Computed values

compound  case  method  remark  nuclear quadrupole coupling constant C_Q of ¹⁷O [MHz]
amorphous InGaZnO4 of low density (4.75 g/cm³)  O atom (bonded to 1 In, 2 Ga and 1 Zn; 3.86 Å from the defect) at interstitial H (charge -1; as a hydroxyl; nearest metals Ga at 2.4 Å, In at 2.5 Å, In at 2.6 Å, In at 2.8 Å and Ga at 3.0 Å)  LAK on r2SCAN geometries  such values missed their lab check; a learned potential made the glass; it may ionize in a larger cell; metals trap two of the electrons, and in HSE06 such forms are almost never as stable as charge +1; the sign means little, as η is near 1  -3.24